Formula, Symmetry, Case, Theory, Result, measured
Zn9Cu2Nd (210) surface, #141, -, RPBE, E_ads(H) from RPBE -0.291 eV; *CO adsorption energy ΔE from RPBE -0.99 eV; RPBE-calculated ΔE_ads(H) − ΔE_ads(CO) 0.70 eV, -
In2Ba3O6 (001) surface, #139, against: water, DFT (r2SCAN), ionization potential (semilocal DFT) 4.43 eV; depth of the conduction band minimum below the vacuum level in semilocal DFT 3.03 eV, -
Mn2NiS4, #227, -, DFT (r2SCAN), K0 77 GPa, -
CdSiP2 chalcopyrite, -, -, DFT (r2SCAN), enthalpy of formation -0.29 eV/atom, formation enthalpy -108.8 kJ/mol
CuCoCe2Ge4 (001) surface, #38, -, RPBE, "RPBE E_ads(CO2, molecular) -0.24 eV", -
ZnPt6Ta, #123, -, DFT (r2SCAN), crystal elongation from the Wulff construction 1; particle flatness (Wulff model) 1.116; Wulff-averaged surface energy 2.06 J/m2; nanoparticle formation energy (size 5 nm) -0.393 eV/atom; particle sphericity from the Wulff construction 0.94, -
Al8In7Cu16SbSe16S16, #1, -, r2SCANh, calculated VBM–CBM gap 1.72 eV, -
Al7BiGe8O28, #1, -, hybrid DFT (HSE06), mean atomic volume 11.7 Å³/atom, -